DFT results

crystal & symmetry & theory & remark & energy of mixing from YTa2Ge2 and YNb2Ge2 in the I4/mmm structure [meV/atom] \\
\hline
YTaNbGe$_{2}$ & F222, #22 & PET-OMAD-S (machine-learned potential) & - & -1.003 \\
Y$_{2}$Ta$_{3}$NbGe$_{4}$ & C222, #21 & SOGGA & doubtful: it includes the strain energy of another functional's geometry & -0.029 \\